First-principles data

B6P5As (No. 8) by PBEsol -> formation energy -0.36 eV/atom